- spinel zinc indate (Fd-3m, no. 227): an estimate of the branch point (r²SCAN) height of the branch point above the valence-band top 2.93 eV
- MgGa2GeO6 (P21/c): an estimate of the branch point (r²SCAN) height of the branch point above the valence-band top 2.84 eV
- beta-strontium orthosilicate: an estimate of the branch point (r²SCAN) height of the branch point above the valence-band top 3.05 eV
- GaGeO3 (P21/c): an estimate of the branch point (r²SCAN) height of the branch point above the valence-band top 1.44 eV